First-principles data

* S-substituted 4H-SiC (P63mc, dopant concentration 7.6×10²⁰ cm⁻³, 1.56% of C positions), ordered neutral dopants, h site next to 4 Si, undoped-host r2SCAN lattice, site symmetry Cs, no SOC: TASK on r2SCAN geometries (remark: not checked against measurements; another form is close in energy, and other methods may prefer it; other states lie between the host-like edges) calculated doped-minus-undoped band gap difference using the host-like band edges -0.001 eV
* bare (110)-oriented tungsten surface, C atom (bonded to H, 2 C and Ru, and to W of the surface) of intact adsorbed (2,4-dimethylpentadienyl)(ethylcyclopentadienyl)ruthenium, surface coverage 0.88 nm⁻²: PBEsol ΔSCF on r2SCAN+rVV10 geometries (remark: its lab check passed, but had no case like this; partly dissociated, with a bond stretched by over 18%) C 1s binding energy (referenced to the Fermi level, calibrated to one measured line) 284.94 eV
* In-Ga-Zn oxide (amorphous, 1:4:1 metal atomic ratio), O atom (bonded to 2 In and 1 Ga; 2.65 Å from the defect) at an O vacancy holding two H (charge +2; as one H on metal and a hydroxyl; the missing O was bonded to 3 Ga; nearest metals Ga at 1.5 Å, Zn at 2.9 Å, Ga at 3.0 Å, Ga at 3.0 Å and Ga at 3.0 Å): r2SCAN meta-GGA (remark: not checked against measurements; a learned potential made the glass; includes a lasting rearrangement of the glass; without the cell's charged background, about 0.2 eV higher per unit of positive charge; with the core hole its sign may differ) initial-state O 1s core-level shift (CLS) from the mean O binding energy in the defect-free film 0.00 eV, initial-state ΔBE(O 1s) vs. the same atom without the defect 0.30 eV
* ML GaSe/ML In₂Te₃ vdW heterostructure (In₂Te₃ in the polar α-In₂Se₃ phase), (2×2)/(√3×√3)R30° supercell, polar layer strained to match, polarization pointing toward GaSe on its tetrahedral side: r2SCAN+rVV10 (remark: not checked against measurements) layer-layer binding energy 11.57 meV/Å², interlayer distance between facing atomic planes 3.690 Å, out-of-plane electrostatic potential difference Δφ, vacuum above minus below 1.010 V, net electron transfer from the polar layer into GaSe -0.14 ×10¹² cm⁻²